Computed values

Calculations on TaMoGe2Si2 (Amm2) with MACE-MPA-0 (machine-learned potential) yield a formation energy of -0.28 eV per atom.
Calculations on In2Ga2AlN5 (indium gallium aluminum nitride) (I-4m2) with PBE yield a formation energy of -0.39 eV per atom.
With LDA, we obtain for YGa4AlN6 (yttrium gallium aluminum nitride) (P3m1) (remark: doubtful: it includes the strain energy of another functional's geometry) a formation energy of -1.02 eV per atom.
Calculations on BaPbTi2O6 (barium lead titanium oxide) (P4/mmm) with PBE yield a formation energy of -2.68 eV per atom.
Calculations on the Fe-Ni-Cd-Pb compound FeNiCdPb (P4mm) with SevenNet-l3i5 (machine-learned potential) yield a formation energy of 0.35 eV per atom.
With LDA, we obtain for SrPbPI (Pmm2) a formation energy of -0.68 eV per atom.
With SevenNet-0 (machine-learned potential), we obtain for AuAlSeTe (R3m) a formation energy of -0.38 eV per atom.
Calculations on AuMnSb (gold manganese antimonide) (P4/nmm) with LDA (remark: doubtful: it includes the strain energy of another functional's geometry) yield a formation energy of 0.24 eV per atom.
With LDA, we obtain for SnGe (P63/mmc) (remark: doubtful: it includes the strain energy of another functional's geometry) a formation energy of 0.16 eV per atom.
Calculations on Ba3CaCl8 (Pm-3m) with PET-MAD-S 1.6+D3(BJ) (machine-learned potential) yield a formation energy of -2.96 eV per atom.
With PBEsol, we obtain for ordered AlP0.2As0.8 (R3m) a formation energy of -0.46 eV per atom.
Calculations on ordered VS1.5Te0.5 (P3m1) with PBE+D3(BJ) yield a formation energy of -0.81 eV per atom.
With PBE, we obtain for Sn7C3Ge4 (R3m) a formation energy of 0.57 eV per atom.
Calculations on Na6SiTe (Pmmm) with PET-OMAD-S (machine-learned potential) yield a formation energy of -0.17 eV per atom.
With PET-OMat-S (machine-learned potential), we obtain for Li4Mn4PAs3 (P4mm) a formation energy of -0.53 eV per atom.
Calculations on Cs2ZrPAs (Immm) with SevenNet-l3i5 (machine-learned potential) (remark: doubtful: it relaxed to a cell whose proportions differ from the given one's by over 8%) yield a formation energy of -0.37 eV per atom.